DFT results

half-Heusler HfPtPb (F-43m), (110) surface, 11.3 Å film / PET-MAD-S 1.6 (machine-learned potential) / E_surf: 1.56 J/m^2
ordered SrMg₀.₈Zn₀.₂ (P4/mmm, #123), gallium incorporated on the zinc sublattice, 1 in 4 / GGA-PBEsol / DOS within ~0.4 eV of EF: 0.829 states/eV per atom
BaPbHf2O6 (Amm2), Zr substituting for Hf, 1 in 6 / HSE / calculated largest energy gap near the Fermi level: 5.110 eV / calculated E_LUMO − E_HOMO: 5.110 eV
MgYSn₂ (I4̄2m, #121), neutral yttrium-on-magnesium antisite, 32-atom cell, from the pure elements / r²SCAN / formation energy E_f: -0.82 eV
Nb₂S (C2/m, #12), chlorine incorporated on the sulfur sublattice (site 1 of 2), 1 in 12 / PET-MAD-S 1.6 (machine-learned potential) / substitution energy: 1.60 eV
ScPt2Si2 (P4/nmm), Zr substituting for Sc, 1 in 8 / GGA-PBEsol / substitution energy: 0.13 eV
MnAgIn₂Se₄ (I4̄2m, #121) / AM05 / magnetic moment per atom: 0.53 Bohr magnetons per atom
Ag₃GaAl₂ (Pmmn, #59) / PET-OMAD-S (machine-learned potential) / bulk modulus B: 96 GPa
HgSe (Pmmn, #59), (100)-oriented surface, 6.5 Å film / HSE / calculated band gap Eg: 1.42 eV; vs measured: bulk HgSe (F-43m): band gap = 0.0 eV (zero-gap material)
ErMn₂Ge₂ (I4/mmm, #139), (100)-oriented surface, 5.8 Å film / r²SCAN (remark: doubtful: the cell isn't fully relaxed) / E_surf: 1.33 J/m^2
Ba₆Ni₅O₁₅ (R32, #155), calcium incorporated on the barium sublattice (8-fold site), 1 in 6 / r²SCAN / calculated largest energy gap near the Fermi level: 0.543 eV / calculated E_LUMO − E_HOMO: 0.543 eV
Ca₂IrB (R3m, #160), gallium incorporated on the boron sublattice, 1 in 13 / GGA-PBEsol / DOS within ~0.4 eV of EF: 0.573 states/eV per atom